Simulation summary

a-HfO₂ slab with 6.7 surface OH per nm², HfCl4 adsorbed on a full inhibitor layer of pinacolborane (bound by HBpin + H* → BC6H12O2* + H2; 3.3 per nm²), 1.19 nm² cell, gas at 10 Pa; transition-state theory on r2SCAN+rVV10 (remark: not checked against measurements; one patch of a glass that a learned potential made; with estimated vibrations); log10 of the equilibrium fractional coverage by the intact molecule at 250 °C, ignoring reactions: -9.3
amorphous MoO3 with 4.1 OH per nm² (a model of molybdenum's native oxide), MoCl5 adsorbed on a full inhibitor layer of butylphosphonic acid (bound by BuPO3H2 + OH* → PC4H10O3* + H2O; 3.4 per nm²), less one molecule per cell,, 1.46 nm² cell, gas at 10 Pa; transition-state theory on optB88-vdW//r2SCAN+rVV10 (remark: not checked against measurements; one patch of a glass that a learned potential made; the reference layer relaxed to a lower form; with estimated vibrations); log10 of the equilibrium fractional coverage by the intact molecule at 400 °C, ignoring reactions: -5.3
bare Ru(0001), tricarbonyl(trimethylenemethane)ruthenium adsorbed on a full inhibitor layer of phenylphosphonic acid (bound by PhPO3H2 → PC6H6O3* + ½ H2; 1.9 per nm²), less one molecule per cell,, 1.57 nm² cell, gas at 10 Pa; transition-state theory on r2SCAN+rVV10 (remark: not checked against measurements; with estimated vibrations); log10 of the equilibrium fractional coverage by the intact molecule at 250 °C, ignoring reactions: 0.0
a-SiO₂ slab with 4.1 surface OH per nm², tricarbonyl(trimethylenemethane)ruthenium adsorbed on a full inhibitor layer of (dimethylamino)dimethyl(octyl)silane (bound by SiMe2(nOct)(NMe2) + H* → SiC10H23* + C2H7N; 2.8 per nm²), 1.45 nm² cell, gas at 10 Pa; transition-state theory on rev-vdW-DF2//r2SCAN+rVV10 (remark: not checked against measurements; one patch of a glass that a learned potential made; the slab has a lower form; with estimated vibrations); log10 of the equilibrium fractional coverage by the intact molecule at 250 °C, ignoring reactions: -7.8